## tetragonal CuBe<sub>4</sub> in I4/m
DFT-r2SCAN results
electronic density of states at the Fermi level N(E<sub>F</sub>): 0.159 per eV per atom

## rock-salt tin monophosphide
DFT-r2SCAN results
electronic density of states at the Fermi level N(E<sub>F</sub>): 0.304 per eV per atom